low-density amorphous structure of InGaZnO4 at 4.75 grams per cubic centimetre, O vacancy holding one H (charge 0; as H on metal; the missing O was bonded to 2 In and 1 Zn; nearest metals In at 2.1 Å, Zn at 2.5 Å, In at 2.5 Å, Zn at 2.6 Å and Zn at 3.7 Å)
functional: HSE06
remark: not checked against measurements; a learned potential made the glass
energy relative to the average of the states with one more and one fewer electron (positive means this form is never stable): 0.31 eV

amorphous Ga-Zn oxide (Ga:Zn = 2:1), O vacancy holding one H (charge 0; as H on metal; the missing O was bonded to 2 Ga and 1 Zn; nearest metals Zn at 1.9 Å, Ga at 2.0 Å, Ga at 2.5 Å, Ga at 2.7 Å and Ga at 3.2 Å)
functional: HSE06
remark: not checked against measurements; a learned potential made the glass
energy relative to the average of the states with one more and one fewer electron (positive means this form is never stable): 1.53 eV

amorphous oxide with a metal composition of In:Ga:Zn = 1:1:4, O vacancy with one H 3.6 Å away (charge 0; as H on metal; the missing O was bonded to 2 In and 2 Zn; the metals nearest to the vacant site are In at 1.9 Å, In at 2.2 Å, Zn at 2.3 Å, Zn at 2.5 Å and In at 3.5 Å)
functional: HSE06
remark: not checked against measurements; a learned potential made the glass; it may ionize in a larger cell
energy relative to the average of the states with one more and one fewer electron (positive means this form is never stable): 0.93 eV

am-Ga2O3, O vacancy (charge +1; the missing O was bonded to 3 Ga; nearest metals Ga at 1.7 Å, Ga at 2.1 Å, Ga at 2.4 Å, Ga at 2.6 Å and Ga at 3.3 Å)
functional: HSE06
remark: not checked against measurements; a learned potential made the glass
energy relative to the average of the states with one more and one fewer electron (positive means this form is never stable): 0.53 eV

amorphous In-Ga-Zn oxide (In:Ga:Zn = 1:4:1), O vacancy with one H 2.3 Å away (charge 0; as H on metal; the missing O was bonded to 1 In and 2 Ga; the metals nearest to the vacant site are Ga at 1.7 Å, Ga at 2.0 Å, In at 2.2 Å, Zn at 3.1 Å and Ga at 3.2 Å)
functional: HSE06
remark: not checked against measurements; a learned potential made the glass
energy relative to the average of the states with one more and one fewer electron (positive means this form is never stable): 1.26 eV